When a (11-20) slab of Cu1 P1 Y1 (≈8-Å-thick layer, indices in the ordered crystal's lattice basis) is calculated with rev-vdW-DF2, the electronic DOS in a window of about ±0.2 eV centered on the Fermi energy is 0.717 states/eV per atom. We ran HSE06 on the Fe1 Mn2 Ni2 Pt1 (110) surface in P4mm, tetragonal (d_slab = 5.8 Å) (remark: doubtful: the run may have ended in a false, metastable or unconverged electronic or spin state) and found that its electronic DOS in a window of about ±0.2 eV centered on the Fermi energy is 0.261 states/eV per atom, its spin polarization near E_F is -8.89 % and its max. atomic spin moment m_s is 4.435 μB. We ran PBEsol on the Ni2 P3 Ti4 (010) surface in Amm2, orthorhombic (d_slab = 5.4 Å) and found that its electronic DOS in a window of about ±0.2 eV centered on the Fermi energy is 1.224 states/eV per atom. When the C1 La6 Sb2 (111) surface in Fm-3m, cubic (d_slab = 17.3 Å) is calculated with r2SCAN, the electronic DOS in a window of about ±0.2 eV centered on the Fermi energy is 1.207 states/eV per atom. When Co2 Ni1 Si4 Ti2 in P-3m1, trigonal is calculated with PBEsol, the electronic DOS in a window of about ±0.2 eV centered on the Fermi energy is 0.514 states/eV per atom. We ran GAM on As2 La2 Pt1 in P63/mmc, hexagonal and found that its electronic DOS in a window of about ±0.2 eV centered on the Fermi energy is 0.282 states/eV per atom. When Ir1 Sr2 in Fm-3m, cubic is calculated with r²SCAN+D3(BJ)-ATM, the electronic DOS in a window of about ±0.2 eV centered on the Fermi energy is 0.879 states/eV per atom and the mean carrier speed at the Fermi energy is 3.579 10⁵ m/s. We ran HSE06 on the Au1 Ga3 Sc2 (11-20) surface in P3m1, trigonal (d_slab = 10.8 Å) and found that its electronic DOS in a window of about ±0.2 eV centered on the Fermi energy is 0.372 states/eV per atom. When the Pd2 Pt7 (0001) surface in P-31m, trigonal (d_slab = 20.3 Å) is calculated with HISS, the electronic DOS in a window of about ±0.2 eV centered on the Fermi energy is 1.121 states/eV per atom. We ran r2SCAN on the As2 La1 Ni1 Ru1 (100) surface in P4/nmm, tetragonal (d_slab = 8.5 Å) and found that its electronic DOS in a window of about ±0.2 eV centered on the Fermi energy is 0.734 states/eV per atom. We ran PBEsol on the rhombohedral BaBiO3 (10-10) surface (d_slab = 5.3 Å) and found that its electronic DOS in a window of about ±0.2 eV centered on the Fermi energy is 0.468 states/eV per atom. When the (101) surface of Ta5Mo4Ni in P4/mmm (9.4 Å film) is calculated with v2-sregTM, the electronic DOS in a window of about ±0.2 eV centered on the Fermi energy is 0.994 states/eV per atom. When the Co1 Te1 Y3 (010) surface in P21/m, monoclinic (d_slab = 7.8 Å) is calculated with vdW-DF-cx, the electronic DOS in a window of about ±0.2 eV centered on the Fermi energy is 0.808 states/eV per atom. When the (100) surface of TaNb2Ru5 in Pbam (5.4 Å film) is calculated with LDA, the electronic DOS in a window of about ±0.2 eV centered on the Fermi energy is 1.159 states/eV per atom. We ran r2SCAN on BaMgGaSn2 in I-4m2 and found that its electronic DOS in a window of about ±0.2 eV centered on the Fermi energy is 0.458 states/eV per atom. When the (110) surface of MnP-type PtGe in Pnma (7.8 Å film) is calculated with WC, the electronic DOS in a window of about ±0.2 eV centered on the Fermi energy is 0.407 states/eV per atom.